ordered PdGe0.5Si0.5 (No. 31) | SCAN (remark: doubtful: it includes the strain energy of another functional's geometry) | heat of formation -0.56 eV/atom
Ca4Co2O7 (Cmce) | PBE+U | highest spin moment of any atom 2.990 μ_B
VPtTe4 (No. 10) | PBE+D3(BJ) | volume 24.7 Å³ per atom
SnMgGe2N4 (No. 8) | PBEsol | a-axis length 8.930 Å | lattice parameter b 5.575 Å | cell length c 5.118 Å | D_calc 5.364 g cm⁻³ | avg. NN distance r_NN 1.909 Å | interaxial angle β in the conventional cell 123.2 °